KCrSeTe (R3m), neutral Va_Te, 28-atom simulation cell; HSE06 hybrid DFT (remark: doubtful); calculated widest band gap in the vicinity of the Fermi level: 0.769 eV
Sr₃Rh₂Cu intermetallic (R-3c), neutral Rhᵢ, 24-atom simulation cell; DFT-LDA; N(E) within ~0.4 eV of EF: 0.785 states/eV per atom